{"compound": "cubic tungsten gallium sulfide (W₄GaS₈)", "space_group": "F-43m, #216", "system": "(001) surface, thickness t = 9.8 Å", "method": "PBE", "surface energy [J m-2]": 0.40}
{"compound": "rhombohedral In₂PSb", "space_group": "R3m, #160", "system": "(11-20) surface, thickness t = 4.4 Å", "method": "PBE", "remark": "doubtful: it includes the strain energy of another functional's geometry", "surface energy [J m-2]": 0.29}
{"compound": "tetragonal LaSH", "space_group": "P4/nmm, #129", "system": "(100) surface, thickness t = 12.2 Å", "method": "r²SCAN+SOC", "remark": "doubtful: it includes the strain energy of another functional's geometry", "surface energy [J m-2]": 1.03}
{"compound": "cubic MnZn intermetallic", "space_group": "Pm-3m, #221", "system": "(110) surface, thickness t = 4.2 Å", "method": "PBEsol", "surface energy [J m-2]": 1.80}